Calculated properties

monatomic F adsorbed on bare (100)-oriented silicon with p(2×2) dimer buckling, coverage 0.85 per nm²; RPBE-D3//r2SCAN+rVV10 (remark: the same calculation in r2SCAN+rVV10 missed its lab check); adsorption energy, defined as E(adsorbate/surface) − E(surface) − E(free adsorbate) -5.25 eV; E_ads (vs. ½ F₂) -4.27 eV
amorphous InGaZnO4 with 6.9 OH per nm², C atom (in C4H10Al; bonded to 2 H, C and Al; C-C 1.53 Å, C-Al 1.97 Å) of reacted AlEt3 (split into C4H10Al (on O) and C2H5 (on Ga)), coverage 0.86 per nm²; r2SCAN ΔSCF on r2SCAN+rVV10 geometries (remark: not checked against measurements; one small patch, and a learned potential made the glass; the surface is metastable, as it has a lower form; other products may be lower); binding-energy shift ΔE_B of the C 1s level relative to C with 2 H, C and Al as neighbors in gaseous Et3Al -1.03 eV; initial-state part of the C 1s shift (relative to C bonded to 2 H, C and Al in gaseous AlEt3) -0.13 eV; final-state (screening) part of the C 1s shift (relative to C bonded to 2 H, C and Al in gaseous AlEt3) -0.90 eV
Pt replacing one Pd atom in isolated 1L pentagonal PdS₂; HSE06 (remark: a hybrid suits the metal reservoir poorly; not checked against measurements); formation energy when neutral (from fcc Pt and fcc Pd) -0.15 eV
free-standing (111) slab of nonpolar orthorhombic (Pbcn) HfO₂ with 5 cation layers, indexed on a 4.9 × 5.7 × 5.2 Å cell, with 1 HF taken up on each face per 48 Å² cell; r2SCAN+rVV10 (remark: not checked against measurements); cation Bader charge averaged over cation layer 1 on both sides (layer 1 = outermost) 2.64 e; cation Bader charge averaged over cation layer 2 on both sides (layer 1 = outermost) 2.67 e; cation Bader charge averaged over cation layer 3 on both sides (layer 1 = outermost) 2.67 e
Si3N4, recoiling N atom, β-Si3N4 structure, on a threefold axis, bonded to 3 Si, 182-atom cell at 0 K, kicked about 3° off [11-20], 22° from pointing at a bonded neighbour, on a line that passes 0.2 Å from the N atom 4.8 Å ahead; r2SCAN molecular dynamics; maximum PKA displacement at a recoil energy of 35.7 eV 2.76 Å
clean (110) surface of tungsten, Sn atom (in C4H12N2Sn; bonded to 2 N, and to 4 W of the surface) of reacted Sn(NMe2)4 (split into C4H12N2Sn (on W) and 2 × C2H6N (on W)), coverage 0.88 per nm²; RPBE ΔSCF on r2SCAN+rVV10 geometries (remark: not checked against measurements; other products may be lower); core-level Sn 3d5/2 binding-energy shift (relative to Sn bonded to 4 N in gaseous Sn(NMe2)4, after adding the adsorbate-free surface's work function) -1.45 eV
first transition state in the aqueous cleavage of the Si-O bond of Si(OPO(OH)2)(OSiH3)2-OSiH3 (a cluster model of SiO2) by HF2⁻, 3 further explicit waters, etchant at 1 mol/L, associative path; at this point: Si-F forms and H transfer; B3LYP-D4/C-PCM; Si–O distance to the leaving group 1.623 Å; magnitude of the unstable-mode frequency 139 cm⁻¹; r(Si–F, forming) 2.264 Å; angle between the forming bond and the leaving-group bond 80 deg
an isolated pair of neutral Cr and Tl atoms, lowest electronic state found, spin-unrestricted; scalar-relativistic PBE0 (remark: unlike r2SCAN's); net number of unpaired electrons at 1.2 Å 3
rutile TiO₂ supercell (8 formula units) with 1 Ge substituting for Ti, (001) film at -2% biaxial strain, space group C2/m, the ideal rutile cell's axes a ≤ b; PBEsol on r2SCAN+rVV10 geometries (remark: not checked against measurements); average titanium Born charge along a 6.32 e; average Born effective charge of Ti along the b axis 6.32 e; mean Born effective charge Z*_cc of Ti 7.32 e; average germanium Born charge along a 4.91 e; average Born effective charge of Ge along the b axis 4.91 e; mean Born effective charge Z*_cc of Ge 5.36 e
Hf in place of one Al atom 4.1 Å below the Al/Co-terminated CoAl(110) surface; RPBE on rescaled rev-vdW-DF2 geometries (remark: the same calculation in rev-vdW-DF2 missed its lab check on pure metals); formation energy of substitutional Hf on the Al site (referenced to the elemental solids) 0.55 eV
cubic boron nitride (BN) [F-43m], four-layer hexagonal inclusion on (111), both faces together, repeated every 52 Å; TASK on r2SCAN geometries (remark: not checked against measurements; a shift away from the gap comes only from the repetition); calculated BGN 0.058 eV; ΔE_VBM (E_VBM minus that of the perfect crystal) 0.089 eV; ΔE_c relative to the perfect crystal (positive = higher in energy) 0.031 eV
surface step N₂H₄* + I* → NH₂NH* + HI* on the (111) face of molybdenum; r2SCAN+rVV10//rev-vdW-DF2 (remark: not checked against measurements); ΔE_rxn (species adsorbed separately) 1.39 eV